Calculated properties

Compound & Symmetry & Case & Functional & Median free path (heat carriers) [nm] & Median speed (heat carriers) [km/s] & Median lifetime (heat carriers) [ps] \\
\hline
CdSnSbP & Cc & at 600 K & r2SCAN+rVV10 & 97 & 2.0 & 47 \\
orthorhombic Na$_{2}$NiO$_{2}$ & Cmc2$_{1}$, #36 & at 600 K & r2SCAN+U & 5.9 & 3.8 & 1.3 \\
CaFe2Si4O12 & C2 & at 600 K & r2SCAN+U & 14 & 3.8 & 3.0 \\
monoclinic GaTeS$_{3}$ & P2$_{1}$/c, #14 & at 300 K & r2SCAN+rVV10 & 11 & 1.5 & 7.1 \\
FeOSe & P21/c & at 300 K & r²SCAN & 14 & 2.5 & 5.4 \\
tetragonal Nb$_{3}$Si & I-4, #82 & at 600 K & r²SCAN & 29 & 3.0 & 9.4 \\
triclinic LaCuW$_{2}$O$_{8}$ & P-1, #2 & at 300 K & r²SCAN & 28 & 2.2 & 10 \\
half-Heusler NbRuSb & F-43m, #216 & at 600 K & r²SCAN & 31 & 2.8 & 8.4 \\
monoclinic Al$_{4}$SiO$_{8}$ & C2/m, #12 & at 600 K & r²SCAN & 16 & 5.1 & 3.0 \\
double perovskite NaNd$_{2}$IrO$_{6}$ & - & at 300 K & r²SCAN & 29 & 2.5 & 11 \\
rhombohedral CaYAsSe & R3m, #160 & at 600 K & r2SCAN+rVV10 & 16 & 2.2 & 7.2 \\
orthorhombic strontium hydride & - & at 300 K & r²SCAN & 25 & 2.1 & 12 \\